Calculated properties

Formula, Space group, Case, Method, Remark, Transverse orbital magnetoresistance Δρ/ρ at Bλ = 100 T nm (averaged over three axes) [%], Transverse orbital magnetoresistance Δρ/ρ at Bλ = 1000 T nm (averaged over three axes) [%], "Relative resistivity change from orbital motion in a longitudinal magnetic field, averaged over three axes at Bℓ = 100 T nm [%]", "Relative resistivity change from orbital motion in a longitudinal magnetic field, averaged over three axes at Bℓ = 1000 T nm [%]"
ZrBeSi, P63/mmc, r2SCAN structure, r2SCAN + Boltzmann transport with a constant mean free path, not checked against measurements, 9.3, 180, 6.0, 64
SrIrIn4, Pmma, "r2SCAN structure, axes b < c < a", r2SCAN+SOC + Boltzmann transport with a constant mean free path, not checked against measurements, 2.0, 58, 0.43, 9.2
YPd2Al, P63/mmc, r2SCAN structure, r2SCAN+SOC + Boltzmann transport with a constant mean free path, not checked against measurements, 3.1, 63, 1.0, 14
CaMgPd, Pnma, "r2SCAN structure, axes b < a < c", LAK + Boltzmann transport with a constant mean free path, not checked against measurements, 3.4, 62, 1.8, 26
Li2BaSi, Pmmn, "r2SCAN structure, axes a < c < b", LAK + Boltzmann transport with a constant mean free path, "not checked against measurements; its Fermi surface is small, so slight doping could change this greatly", 2.8, 140, 0.078, 0.74
BaPtSi, P213, r2SCAN structure, PBEsol + Boltzmann transport with a constant mean free path, not checked against measurements, 0.90, 47, 0.42, 14
Sr3Tl5, Cmcm, "r2SCAN structure, axes b < a < c", HSE06 + Boltzmann transport with a constant mean free path, not checked against measurements, 4.5, 83, 2.5, 38
YNiGe2, Cmcm, "r2SCAN structure, axes a < c < b", r2SCAN + Boltzmann transport with a constant mean free path, not checked against measurements, 2.2, 50, 0.95, 17
pyrite-type rhodium diselenide, -, r2SCAN structure, r2SCAN+SOC + Boltzmann transport with a constant mean free path, not checked against measurements, 2.7, 47, 0.90, 15
ZrBe5, P6/mmm, r2SCAN structure, PBEsol + Boltzmann transport with a constant mean free path, not checked against measurements, 1.9, 78, 0.48, 6.3
NiPd2Te2, Ibam, "r2SCAN structure, axes c < a < b", LAK + Boltzmann transport with a constant mean free path, not checked against measurements, 4.4, 76, 1.8, 28
YPd2Ga, Pnma, "r2SCAN structure, axes c < b < a", HSE06 + Boltzmann transport with a constant mean free path, not checked against measurements, 2.6, 60, 1.3, 25
C14 Laves phase Li2Ca, P63/mmc, r2SCAN structure, r2SCAN + Boltzmann transport with a constant mean free path, not checked against measurements, 7.5, 110, 3.8, 42
BaRh2Si2, P21/c, "r2SCAN structure, axes b < c < a", HSE06 + Boltzmann transport with a constant mean free path, not checked against measurements, 2.0, 63, 0.96, 19
LaPd2Ga3, P6/mmm, r2SCAN structure, LAK + Boltzmann transport with a constant mean free path, not checked against measurements, 3.4, 60, 1.4, 18
Sr2Nb5O9, P4/mmm, r2SCAN structure, r2SCAN + Boltzmann transport with a constant mean free path, not checked against measurements, 0.89, 49, 0.12, 1.1
V5SiB2, I4/mcm, r2SCAN structure, PBEsol + Boltzmann transport with a constant mean free path, not checked against measurements, 2.1, 52, 0.67, 11
Nb2InC MAX phase, P63/mmc, r2SCAN structure, r2SCAN + Boltzmann transport with a constant mean free path, not checked against measurements, 1.1, 28, 0.54, 13
BaPd5, P6/mmm, r2SCAN structure, r2SCAN+SOC + Boltzmann transport with a constant mean free path, not checked against measurements, 1.9, 42, 0.89, 15
Rh5B4, P63/mmc, r2SCAN structure, LAK + Boltzmann transport with a constant mean free path, not checked against measurements, 2.4, 56, 1.2, 18
tetragonal dimolybdenum boride, I4/mcm, r2SCAN structure, HSE06 + Boltzmann transport with a constant mean free path, not checked against measurements; the lattice has imaginary phonons at 295 K in one or more functionals, 2.0, 48, 0.91, 16
NbRuP, Pnma, "r2SCAN structure, axes b < a < c", PBEsol + Boltzmann transport with a constant mean free path, not checked against measurements, 2.1, 69, 0.75, 12
YAl2Ge2, P-3m1, r2SCAN structure, r2SCAN + Boltzmann transport with a constant mean free path, not checked against measurements, 0.74, 25, 0.57, 25
Zr3O, R32, r2SCAN structure, r2SCAN + Boltzmann transport with a constant mean free path, not checked against measurements, 4.3, 96, 1.8, 28
Pt5TlP, P4/mmm, r2SCAN structure, LAK + Boltzmann transport with a constant mean free path, not checked against measurements, 1.1, 41, 0.36, 9.8
Ni2TaGa, Fm-3m, r2SCAN structure, LAK + Boltzmann transport with a constant mean free path, not checked against measurements; the lattice has imaginary phonons at 295 K in one or more functionals, 0.55, 34, 0.17, 3.2
Y3Ni6Al2, Im-3m, r2SCAN structure, LAK + Boltzmann transport with a constant mean free path, not checked against measurements, 3.5, 67, 2.2, 34
LaAl, Cmcm, "r2SCAN structure, axes c < b < a", LAK + Boltzmann transport with a constant mean free path, not checked against measurements, 5.7, 130, 1.9, 24
Ni2SnP, Pnma, "r2SCAN structure, axes b < c < a", r2SCAN+SOC + Boltzmann transport with a constant mean free path, not checked against measurements, 3.1, 54, 1.2, 13
Cu3AsS4, P-43m, r2SCAN structure, r2SCAN + Boltzmann transport with a constant mean free path, not checked against measurements, 1.6, 55, 1.5, 28
LaI, P63/mmc, r2SCAN structure, LAK + Boltzmann transport with a constant mean free path, "not checked against measurements; the structure isn't fully relaxed; without dispersion, so weakly bound layers or chains may lie too far apart", 3.8, 140, 1.3, 20
yttrium hexaboride, Pm-3m, r2SCAN structure, HSE06 + Boltzmann transport with a constant mean free path, not checked against measurements, 0.93, 15, 1.1, 15